Computed values

Crystal; Case; Theory; Remark; Solution energy (taking up rutile GeO2 and giving off monoclinic ZrO2) [eV per Ge]; Change on doping in the vacuum-level step (face near the dopants minus far face) [eV]
Pca2_1 ZrO2 (100) slab in vacuum (6 cation layers); polar axis c, 1×2 cell, bare, doped with 1 Ge for Zr per 51 Å² cell, dopants in the second cation layer; r2SCAN on r2SCAN+rVV10 geometries; "not checked against measurements; includes the doped film's leaving its phase"; -0.208; -0.05